Computed values

With rev-vdW-DF2, we obtain for the reaction COOH* → COH* + O* on Mo(321) a TS O···C distance (bond cleavage) of 1.71 angstrom, a ν‡ (magnitude of the imaginary frequency, fixed slab) of 502 1/cm, a net QTAIM charge on the adsorbate in the transition state of -1.45 e and a ZPE(TS) − ZPE(reactant state) of -0.09 eV.